DFT results

r2SCAN+rVV10 predicts that Na4SiSe4 (space group Pnma) has a density of 3.17 g cm⁻³, an energy above the convex hull of competing phases of 14 meV/atom and a cohesive energy Ec of 3.36 eV/atom.
r²SCAN predicts that TiNbSi (space group Fmmm) has a computed energy band gap of 0.0 eV.
the study of a defect (r2SCAN, against HSE06's band edges) gives the Be_i defect in LaNb7O12 (space group P21/c) a ΔHf of the defect at EF = E_VBM + Eg/2 in its most favorable growth limit of 0.44 eV and an interstitial formation energy at mid-gap (elemental reference) of -1.38 eV.
r2SCAN+U gives the (112) surface of BaMn(AsO4)2 (space group C2/m) a surface energy σ of 0.8 J/m2.
r²SCAN predicts that Ca3Mg2Ni13 (space group R-3m) has a volume per atom of 14 A^3/atom.
DD-r2SCANH with spin-orbit coupling predicts that cubic Na2WO4 has a computed energy band gap of 8.9 eV.
r²SCAN predicts that ScZn2Ge2 (space group P-3m1) has a rigidity modulus of 25 GPa and a modulus of elasticity in tension of 69 GPa.
r2SCAN+rVV10 predicts that Hf4O (space group Cmce) has a rigidity modulus of 86 GPa and a modulus of elasticity in tension of 217 GPa.
r²SCAN predicts that Al4SiC4 (space group Pnma) (elements: metals) has an energy cost of the most favourable interchange of two atoms of different species of -0.28 eV.
r2SCAN+rVV10 predicts that the (310) face of Sc5Te4 (space group I4/m) has a surface energy σ of 0.6 J/m2.
DD-RSH-CAM with spin-orbit coupling gives KSb2Se4 (space group P-1) a computed energy band gap of 1.7 eV.
the study of a defect (r2SCAN, against HSE06's band edges) gives the Zn_i defect in AgGeSiP3 (space group Cm) a ΔHf of the defect at EF = E_VBM + Eg/2 in its most favorable growth limit of 2.53 eV and an interstitial formation energy at mid-gap (elemental reference) of 1.38 eV.
r2SCAN+U+rVV10 predicts that LuCu6O8 (space group Fm-3m) has a rigidity modulus of 45 GPa and a modulus of elasticity in tension of 123 GPa.
r2SCAN+rVV10 predicts that the (001) surface of InAsSe (space group C2/m) has a workfunction of 5.2 eV.
r2SCAN+U gives the (111) face of BaNiO2 (space group Cmcm) (no spin) a surface energy σ of 1.1 J/m2.
GW (G0W0 from HSE06) predicts that Cd2OTe (space group I-42d) (start: HSE06) has a computed energy band gap of 0.8 eV.
r²SCAN predicts that CaCu5-type LaCu5 has a density of 8.13 g cm⁻³, an energy above the convex hull of competing phases of -13 meV/atom, a cohesive energy Ec of 4.04 eV/atom and a total DOS at the Fermi energy of 0.62 per eV per atom.
r²SCAN gives the (010) face of Ca3Au3In (space group Cmcm) a surface energy σ of 0.8 J/m2.
r²SCAN gives La2Zn5Al (space group Cmcm) an E_f of -0.4 eV/atom.
In the lab, NbN (phase not stated) shows a work function of 3.92 eV. GGA-PBEsol predicts that the (20-21) surface of δ′-NbN (space group P63/mmc) has a workfunction of 3.7 eV.
optB86b-vdW gives the (10-11) surface of PdAu2Te6 (space group P-31m) a surface energy σ of 0.5 J/m2.
r²SCAN gives Ca4Al2N (space group I41/amd) a bulk modulus B of 49 GPa.
r²SCAN gives the (110) surface of CaPd5Ge2 (space group Immm) a workfunction of 4.0 eV.
r²SCAN gives the (001) face of NaHf4N5 (space group I4/m) a surface energy σ of 1.3 J/m2.